* amorphous In-Ga-Zn oxide (In:Ga:Zn = 1:3:2), In atom (neighbours O at 2.08, 2.09, 2.10, 2.18 and 2.31 Å; nearest metal Ga at 3.04 Å; 2.56 Å from the defect) at an O vacancy (charge +1; the missing O was bonded to 1 In, 1 Ga and 1 Zn; nearest metals Zn at 1.7 Å, Ga at 1.9 Å, In at 2.6 Å, Ga at 3.0 Å and Ga at 3.0 Å): DFT (r2SCAN) (remark: not checked against measurements; a learned potential made the glass; this method's Ga and In couplings were 30 to 70% too small in two measured radicals; the isotropic part lacks core polarization; this form is never the stable one in HSE06) ¹¹⁵In hyperfine tensor average (A_xx + A_yy + A_zz)/3 64.9 MHz, A_min(¹¹⁵In) (hyperfine principal value of smallest magnitude) 63.6 MHz, ¹¹⁵In A-tensor principal value (middle by absolute value) 64.0 MHz, ¹¹⁵In A-tensor principal value (largest by absolute value) 67.2 MHz
* non-crystalline In–Ga–Zn oxide with [In]:[Ga]:[Zn] = 1:3:6, O atom (neighbours Ga at 1.83 Å (which has 4 O), Zn at 2.05 Å (4 O), Zn at 2.20 Å (4 O), In at 2.24 Å (5 O); 3.28 Å from the defect) at an O vacancy (charge +2; the missing O was bonded to 1 Ga and 3 Zn; nearest metals Zn at 2.1 Å, Zn at 2.4 Å, Ga at 2.5 Å, Ga at 2.9 Å and Zn at 3.2 Å): DFT (r2SCAN) (remark: such values missed their lab check; a learned potential made the glass; the structure isn't a minimum in HSE06; includes a lasting rearrangement of the glass) ¹⁷O C_Q -2.50 MHz, electric-field-gradient (EFG) asymmetry η 0.76
* the aqueous equilibrium [Pt(H2O)4]²⁺ + C3H3N2⁻ ⇌ [Pt(C3H4N2)(OH)(H2O)2]⁺ + H2O, ligand, in any protonation state: pyrazole: PBE0-D3(BJ)/SMD//B3LYP-D4 with 12 explicit outer waters (remark: the same calculation in ωB97M-V/SMD missed its lab check; the method's mean absolute error on like measurements is 2.2 log units) log stability constant (log₁₀ K) at 25 °C 21.1
* AlN, Si diffusing interstitially, path: the lowest for long-range travel within one plane, charge 0: DFT-PBEsol (remark: a rival form or path lies close; not checked against measurements) lowest principal value of the elastic dipole difference, saddle point minus orientation-averaged ground state (positive = expansive) -11.4 eV, ΔP_2 (ΔP_1 ≤ ΔP_2 ≤ ΔP_3), principal values of the saddle-point elastic dipole minus the orientation-averaged ground-state dipole, positive = expansive 0.8 eV, highest principal value of the activation elastic dipole tensor (saddle point minus orientation-averaged ground state, positive for expansion) 2.9 eV
* pristine Cu(111), Si atom (bonded to 3 H and N, and to 3 Cu of the surface; one of 2 alike) of intact adsorbed trisilylamine, coverage 1.14 per nm²: r2SCAN on r2SCAN+rVV10 geometries Q_Bader of Si (ground state) 2.36 e, Si Bader charge (core-hole state, incl. hole charge) 1.31 e, ΔN_Bader of the adsorbate (core-hole state minus ground state, overestimates charge transfer) 1.01
* gaseous Ru(OMe)2⁺, cation of: dimethoxoruthenium: ωB97M-V//ωB97X-D3(BJ) (remark: a ground state's spin is unsure) ground-state multiplicity 2
* HfSiO4 (space group I41/amd), vacancy of Hf, charge +1, spin 1/2, about C1 symmetry, nucleus: Si with 4 O at 1.62 to 1.63 Å, 3.43 Å from the atom with the most spin: hybrid DFT (HSE06) (remark: the state is in doubt; the isotropic part lacks core polarization) isotropic ²⁹Si hyperfine parameter A_iso 1.52 MHz, A_dip(²⁹Si) (A∥ = A_iso + 2A_dip) -0.37 MHz
* P21/c Hf₀.₅Zr₀.₅O₂ co-doped with 3.12% La and 3.12% Al on the cation sublattice, charge-compensated by vacancies on 1.56% of O sites, stress-free, one quasi-random Hf15Zr15LaAlO63 cell: hybrid DFT (HSE06) (remark: not checked against measurements) ⟨ε_∞⟩ 4.34